When the etch reaction AlF3(s) + 3 HCOOH(g) → Al(HCOO)3(g) + 3 HF(g) of bulk AlF₃ crystal [R-3c] is calculated with rev-vdW-DF2//r²SCAN+rVV10 (remark: only r2SCAN+rVV10 has a lab check's verdict), the overall reaction energy per atom removed is 2.85 eV.
When the reaction Mg* + 2 H(Me2amd)(g) → Mg vacancy holding 2 H + Mg(Me2amd)2(g) (Me2amd = N,N'-dimethylacetamidinate) at a top Mg atom (originally bonded to 5 O) on clean MgO(100) (1.41 nm^2 surface supercell) is calculated with ωB97M-V//r²SCAN+rVV10 (remark: r2SCAN+rVV10 missed its lab check on which materials etch), the overall reaction energy per atom removed is 1.73 eV.
When the reaction Zr* + 4 F* + 2 Hhfac(g) → Zr vacancy + ZrF2(hfac)2(g) + 2 HF(g) at a top Zr atom (originally bonded to 6 F) on amorphous ZrF₄ model (1.39 nm^2 surface supercell) is calculated with HSE06-D3(BJ)//r²SCAN+rVV10 (remark: r2SCAN+rVV10 missed its lab check on which materials etch; one site of one small amorphous model), the overall reaction energy per atom removed is 2.38 eV.
We ran r²SCAN+rVV10 on the reaction Al* + 3 F* + 2 Hhfac(g) → Al vacancy + AlF(hfac)2(g) + 2 HF(g) at a top Al atom (originally bonded to 3 F and 3 O) on fluorinated α-phase Al₂O₃(0001) with 10.2 F per square nanometre (after surface restructuring, in a cell of 1.37 nm²) (remark: this method missed its lab check on which materials etch; the starting site has a lower form; the surface has many rebuilt forms, and lower ones may exist) and found that its overall reaction energy per atom removed is 3.66 eV.
When the etch reaction NiCl2(s) + 2 iPrOH(g) → Ni(OiPr)2(g) + 2 HCl(g) of bulk NiCl₂ crystal [R-3m] is calculated with ωB97M-V//r²SCAN+rVV10 (remark: only r2SCAN+rVV10 has a lab check's verdict), the overall reaction energy per atom removed is 4.13 eV.
We ran RPBE//r²SCAN+rVV10 on the reaction In* + 3 F* + 3 HBr(g) → In vacancy + InBr3(g) + 3 HF(g) at a top In atom (originally bonded to 3 O and 3 F) on F-terminated bixbyite In₂O₃(111) (3.4 F nm⁻²) (1.78 nm^2 surface supercell) (remark: r2SCAN+rVV10 missed its lab check on which materials etch) and found that its overall reaction energy per atom removed is 1.56 eV.
We ran rev-vdW-DF2//r²SCAN+rVV10 on the etch reaction HfO2(s) + 4 Hacac(g) → Hf(acac)4(g) + 2 H2O(g) of bulk HfO₂ crystal [P21/c] (remark: only r2SCAN+rVV10 has a lab check's verdict) and found that its overall reaction energy per atom removed is 0.08 eV.
When the etch reaction ScF3(s) + TMEDA(g) → ScF3(TMEDA)(g) (TMEDA = tetramethylethylenediamine) of bulk ScF₃ crystal [Pm-3m] is calculated with ωB97M-V//r²SCAN+rVV10 (remark: only r2SCAN+rVV10 has a lab check's verdict), the overall reaction energy per atom removed is 1.41 eV.
When the reaction Mg* + 2 Cl* + en(g) → Mg vacancy + MgCl2(en)(g) (en = ethylenediamine) at a top Mg atom (originally bonded to 5 Cl) on (101̄4) MgCl₂ surface (1.56 nm^2 surface supercell) is calculated with rev-vdW-DF2//r²SCAN+rVV10 (remark: not checked against measurements), the overall reaction energy per atom removed is 0.96 eV.
We ran rev-vdW-DF2//r²SCAN+rVV10 on the etch reaction ZnO(s) + 2 CH3COOH(g) → Zn(CH3COO)2(g) + H2O(g) of bulk ZnO crystal [P63mc] (remark: only r2SCAN+rVV10 has a lab check's verdict) and found that its overall reaction energy per atom removed is 0.70 eV.
When the reaction Hf* + 4 F* + 3 H(Me2amd)(g) → Hf vacancy + HfF(Me2amd)3(g) + 3 HF(g) (Me2amd = N,N'-dimethylacetamidinate) at a top Hf atom (originally bonded to 6 F) on (100) HfF₄ surface (1.52 nm^2 surface supercell) is calculated with rev-vdW-DF2//r²SCAN+rVV10 (remark: r2SCAN+rVV10 missed its lab check on which materials etch), the overall reaction energy per atom removed is 4.01 eV.
When the reaction Mg* + 2 F* + Hacac(g) → Mg vacancy + MgF(acac)(g) + HF(g) at a top Mg atom (originally bonded to 5 F) on (110) MgF₂ surface (1.58 nm^2 surface supercell) is calculated with ωB97M-V//r²SCAN+rVV10 (remark: r2SCAN+rVV10 missed its lab check on which materials etch), the overall reaction energy per atom removed is 5.05 eV.
When the reaction Mn* + 2 Cl* + 2 Hhfac(g) → Mn vacancy + Mn(hfac)2(g) + 2 HCl(g) at a top Mn atom (originally bonded to 5 Cl) on (101̄4) MnCl₂ surface (1.58 nm^2 surface supercell) is calculated with r²SCAN+rVV10 (remark: this method missed its lab check on which materials etch), the overall reaction energy per atom removed is 2.35 eV.
We ran HSE06-D3(BJ)//r²SCAN+rVV10 on the reaction In* + 3 F* + HNMe2(g) → In vacancy + InF2(NMe2)(g) + HF(g) at a top In atom (originally bonded to 6 F) on (011̄2) InF₃ surface (1.17 nm^2 surface supercell) (remark: r2SCAN+rVV10 missed its lab check on which materials etch) and found that its overall reaction energy per atom removed is 5.18 eV.
When the reaction Ga* + 3 HCl(g) + pyridine(g) → Ga vacancy holding 3 H + GaCl3(py)(g) (py = pyridine) at a top Ga atom (originally bonded to 3 O) on β-Ga₂O₃ (010), clean surface (1.37 nm^2 surface supercell) is calculated with ωB97M-V//r²SCAN+rVV10 (remark: not checked against measurements; the surface is metastable, as it has a lower form), the overall reaction energy per atom removed is -5.43 eV.
When the reaction Al* + 3 F* + 3 Hhfac(g) → Al vacancy + Al(hfac)3(g) + 3 HF(g) at a top Al atom (originally bonded to 4 F and 2 O) on amorphous AlOF model (after surface restructuring, in a cell of 1.39 nm²) is calculated with rev-vdW-DF2//r²SCAN+rVV10 (remark: r2SCAN+rVV10 missed its lab check on which materials etch; one site of one small amorphous model), the overall reaction energy per atom removed is 3.45 eV.
When the reaction La* + 3 Cl* + 2 CO(g) → La vacancy + LaCl3(CO)2(g) at a top La atom (originally bonded to 8 Cl) on (101̄0) LaCl₃ surface (1.96 nm^2 surface supercell) is calculated with RPBE//r²SCAN+rVV10 (remark: not checked against measurements), the overall reaction energy per atom removed is 1.63 eV.
When the etch reaction HfF4(s) + PMe3(g) → HfF4(PMe3)(g) of bulk HfF₄ crystal [C2/c] is calculated with r²SCAN+rVV10, the overall reaction energy per atom removed is 1.73 eV.
We ran ωB97M-V//r²SCAN+rVV10 on the etch reaction TiO2(s) + 4 CH3OH(g) → Ti(OCH3)4(g) + 2 H2O(g) of bulk TiO₂ crystal [P42/mnm] (remark: only r2SCAN+rVV10 has a lab check's verdict) and found that its overall reaction energy per atom removed is 1.00 eV.
When the reaction Co* + 2 Cl* + CH4(g) → Co vacancy + CoCl(CH3)(g) + HCl(g) at a top Co atom (originally bonded to 5 Cl) on (101̄4) CoCl₂ surface (1.49 nm^2 surface supercell) is calculated with HSE06-D3(BJ)//r²SCAN+rVV10 (remark: r2SCAN+rVV10 missed its lab check on which materials etch), the overall reaction energy per atom removed is 4.94 eV.
We ran RPBE//r²SCAN+rVV10 on the reaction Pd* + 2 Cl* + 2 NH3(g) → Pd vacancy + PdCl2(NH3)2(g) at a top Pd atom (originally bonded to 4 Cl) on α-PdCl₂(110) surface (1.55 nm^2 surface supercell) (remark: not checked against measurements) and found that its overall reaction energy per atom removed is -0.50 eV.
We ran ωB97M-V//r²SCAN+rVV10 on the reaction La* + 3 F* + Hacnac(g) → La vacancy + LaF2(acnac)(g) + HF(g) (acnac = 4-iminopent-2-en-2-olate) at a top La atom (originally bonded to 9 F) on (0001) LaF₃ surface (1.33 nm^2 surface supercell) (remark: r2SCAN+rVV10 missed its lab check on which materials etch) and found that its overall reaction energy per atom removed is 6.41 eV.
When the reaction Hf* + 4 F* + pyridine(g) → Hf vacancy + HfF4(py)(g) (py = pyridine) at a top Hf atom (originally bonded to already come out onto the surface, 6.3 Å from its site, and has 6 F) on fluorinated monoclinic HfO₂(1̄11) surface at a F coverage of 18.3 nm⁻² (after surface restructuring, in a cell of 1.31 nm²) is calculated with HSE06-D3(BJ)//r²SCAN+rVV10 (remark: not checked against measurements; the surface has many rebuilt forms, and lower ones may exist; the surface is metastable, as it has a lower form), the overall reaction energy per atom removed is 1.52 eV.
We ran r²SCAN+rVV10 on the reaction Hf* + 4 F* + 4 CH4(g) → Hf vacancy + Hf(CH3)4(g) + 4 HF(g) at a top Hf atom (originally bonded to 6 F) on amorphous HfOF₂ model (1.39 nm^2 surface supercell) (remark: this method missed its lab check on which materials etch; one site of one small amorphous model) and found that its overall reaction energy per atom removed is 12.81 eV.